optB88-vdW//rev-vdW-DF2 run on SiHF₂(a) → SiHF(a) + F(a) on the Ru(0001) facet (remark: the same calculation in rev-vdW-DF2 missed its lab check; further bonds break past the saddle) finished: activation energy from the adsorbed reactant = 1.16 eV
r²SCAN+rVV10//rev-vdW-DF2 run on elementary step *AlH₂(N(CH₃)₂) → *AlH₂ + *N(CH₃)₂ on the Al termination of RuAl(100) (remark: the same calculation in rev-vdW-DF2 missed its lab check) finished: activation energy from the adsorbed reactant = 1.40 eV, apparent activation energy relative to the gas-phase reactant = -1.56 eV
r²SCAN+rVV10//rev-vdW-DF2 run on the reaction HMe-amd* → Me-amd* + H* on Ir(111), HMe-amd: N,N'-dimethylacetamidine, Me-amd: N,N'-dimethylacetamidinate (remark: the same calculation in rev-vdW-DF2 missed its lab check) finished: activation energy from the adsorbed reactant = 0.70 eV, apparent activation energy relative to the gas-phase reactant = -1.94 eV
RPBE//rev-vdW-DF2 run on carbon-depositing step CCHCHCHCCHC* → CHCCHCHCHC* + C* on the (211) face of rhodium finished: activation energy from the adsorbed reactant = 1.27 eV
r²SCAN+rVV10//rev-vdW-DF2 run on SiN(CH₃)₂(a) → N(CH₃)₂(a) + Si(a) on the Mo(111) facet (remark: the same calculation in rev-vdW-DF2 missed its lab check) finished: activation energy from the adsorbed reactant = 0.43 eV
RPBE//rev-vdW-DF2 run on the reaction MoO2Br2* → MoO2Br* + Br* on Si-terminated tetragonal MoSi2(112) finished: activation energy from the adsorbed reactant = 0.11 eV, apparent activation energy relative to the gas-phase reactant = -1.32 eV
RPBE//rev-vdW-DF2 run on Rh(C₂H₅)F* dissociation to Rh(C₂H₅)* + F* on the RhAl(110) surface exposing both Al and Rh finished: activation energy from the adsorbed reactant = 0.23 eV
r²SCAN+rVV10//rev-vdW-DF2 run on reaction Ti(CH3CH(CH3)O)2* → Ti(CH3CH(CH3)O)* + CH3CH(CH3)O* on Al-terminated Al3Ti(110) (remark: the same calculation in rev-vdW-DF2 missed its lab check; may include the slab's own magnetism; the program warned about an electronic state) finished: activation energy from the adsorbed reactant = 1.20 eV
rev-vdW-DF2 run on Ir(CH₂CHCH₂)₂(ads) → Ir(CH₂CHCH₂)(ads) + CH₂CHCH₂(ads) on IrSi(011) with Si termination, axes b < a < c (remark: this method missed its lab check; the barrier may be too low, as DFT didn't follow the whole path) finished: activation energy from the adsorbed reactant = 0.44 eV
optB88-vdW//rev-vdW-DF2 run on the reaction SiF3N(CH3)2* → SiF2N(CH3)2* + F* on Si-terminated C54-TiSi2(111) (remark: the same calculation in rev-vdW-DF2 missed its lab check; the saddle is mainly another motion than the bond's breaking) finished: activation energy from the adsorbed reactant = 0.79 eV, apparent activation energy relative to the gas-phase reactant = 0.17 eV
optB88-vdW//rev-vdW-DF2 run on reaction W((CH3)3CN)2(N(CH3)2)2* → W(CH3C(CH2)(CH3)N)((CH3)3CN)(N(CH3)2)2* + H* on Si-terminated tetragonal WSi2(112) (remark: the same calculation in rev-vdW-DF2 missed its lab check) finished: activation energy from the adsorbed reactant = 1.77 eV, apparent activation energy relative to the gas-phase reactant = -1.15 eV
rev-vdW-DF2 run on the reaction SiF3* → SiF2* + F* on Si-terminated Mo5Si3(110) (remark: this method missed its lab check) finished: activation energy from the adsorbed reactant = 0.57 eV